| compound | system | method | remark | free-surface segregation energy from its most stable form, which pushes one Co off its site into an interstice, in bulk CoSi2 (negative if bound) (solute on the CoSi2 fracture surface) [eV] |
|---|---|---|---|---|
| interstitial F at the coincidence interface of Si-terminated CoSi2(111) with Ru(0001) | one solute atom per 0.86 nm², matched at 7:13 surface cells, rotated by 5.2°, Ru strained by 2% and 2% | r²SCAN | not checked against measurements; an idealized interface, with no sites tried inside the Ru; the conductor would break within itself first | -3.15 |